First-principles data

Within DFT-LDA, TiAu6Zn (space group No. 123) is found to have a calculated energy gap of 0.00 eV.